DFT results

Crystal	Functional	Remark	Result
the gas-phase reaction ZrCl3(OMe) → ZrCl3 + OMe	CCSD(T)//PBE0-D3(BJ)	not checked against measurements	bond dissociation energy at 298 K (as an enthalpy) 490.5 kJ/mol
gas-phase reaction ZrPhCl3 → ZrCl3 + Ph	PBE0-D3(BJ)	not checked against measurements	bond dissociation energy at 298 K (as an enthalpy) 325.9 kJ/mol; reaction entropy change at 298 K, 1 bar 165 J/(mol K)
gas-phase reaction WF6(AsH3) → WF6 + AsH3	ωB97M(2)//PBE0-D3(BJ)	this method missed its lab check; a ligand is only loosely held	bond dissociation energy at 298 K (as an enthalpy) 0.4 kJ/mol
gas-phase reaction CoCp(CO)2 → Co(CO)2 + Cp	ωB97M(2)//PBE0-D3(BJ)	not checked against measurements; far from the other functionals	bond dissociation energy at 298 K (as an enthalpy) 474.9 kJ/mol